Simulation summary

We ran HSE06 on Zr3TeCl7 (P3m1) and found that its sizes of the largest moments within atomic spheres (Zr) is 0.50 μB.
When Ag2CaP4O12 (P4/nbm) is calculated with r2SCAN, the electron mass (in the ab plane) is 0.52 m_e and the electron mass (along c) is 0.47 m_e.
When Ir6FeV (P4/mmm) is calculated with r2SCAN, the log moment slope with log volume is 0.65 and the hydrostatic bulk modulus is 324 GPa.
When MnLuGe2 (Cmmm) is calculated with r2SCAN, the electrons per atom (filled shells, Ge 4s) is 1.4, the band centre from the Fermi level (filled shells, Ge 4s) is -8.78 eV, the electrons per atom (filled shells, Ge 4p) is 3.0 and the band centre from the Fermi level (filled shells, Ge 4p) is -3.08 eV.
When Bi2Ni2CoS2 (C2/m) is calculated with r2SCAN, the electrons per atom (filled shells, Bi 6p) is 3.1, the band centre from the Fermi level (filled shells, Bi 6p) is -3.69 eV, the electrons per atom (filled shells, S 3p) is 4.6 and the band centre from the Fermi level (filled shells, S 3p) is -4.65 eV.
When GeSiON2 (Cm) is calculated with r2SCAN, the energy above hull is 51 meV/atom, the cohesive energy is 5.43 eV/atom and the density is 3.78 g/cm³.
When PrDyO2(OH)2 (Pm) is calculated with r2SCAN shifted to the HSE06 gap, the refractive index at 589 nm (perpendicular to the ab plane) is 1.85, the refractive index at 589 nm (along b) is 1.89 and the refractive index at 589 nm (along a) is 1.90.
We ran r2SCAN on Rh3Zr3Mg2 (P63/mcm) and found that its states at the Fermi level per eV per atom of its element (Zr 4d) is 1.06 and its states at the Fermi level per eV per atom of its element (Rh 4d) is 0.33.